VW in P-3m1, 3 + 3 superlattice by r2SCAN meta-GGA => density 13.38 g/cm³, mean distance to the nearest neighbour 2.593 Å, lattice constant a 4.381 Å, lattice constant c 5.257 Å, mean distance from W to its 8 nearest neighbours 2.669 Å, mean distance from V to its 8 nearest neighbours 2.660 Å